Calculated properties

crystal, system, theory, remark, shortest P-Sc distance from the solute [Å], shortest P-Al distance from the solute [Å], Bader charge of solute P [e], P solute Voronoi volume [Å3]
"substitutional P on Al sites at the Al3Sc(111)/TaN(0001) interface (WC-type TaN, N-terminated)", "most energetically favourable site, 1 impurity atom per 0.87 nm², cell matching 1:4, misorientation 0°, strain on TaN -1.6%/-1.6%", r²SCAN, "an idealized interface, with no sites tried inside the TaN", 2.61, 2.84, -1.79, 17.0